Computed values

ScHfIn2 [P4/mmm, tetragonal] by DFT (r2SCAN) => rigidity modulus 53.5 GPa, Young's modulus 133 GPa, Poisson coefficient 0.25, crystal density 8.65 g/cm³, bulk modulus under hydrostatic loading 87.9 GPa, elastic anisotropy index Aᵁ 0.34
Ca4ZrTa3N8 [R-3m, rhombohedral] by DFT (r2SCAN) => rigidity modulus 153 GPa, Young's modulus 366 GPa, Poisson coefficient 0.20, crystal density 7.65 g/cm³, bulk modulus under hydrostatic loading 204 GPa, elastic anisotropy index Aᵁ 0.07
Cr3NiB2 [Fmm2, orthorhombic] by DFT (r2SCAN) => rigidity modulus 166 GPa, Young's modulus 404 GPa, Poisson coefficient 0.22, crystal density 7.07 g/cm³, bulk modulus under hydrostatic loading 240 GPa, elastic anisotropy index Aᵁ 0.13
TiNb5Mn6 [Immm] by DFT (r2SCAN) => rigidity modulus 105 GPa, Young's modulus 272 GPa, Poisson coefficient 0.30, crystal density 8.33 g/cm³, bulk modulus under hydrostatic loading 226 GPa, elastic anisotropy index Aᵁ 0.78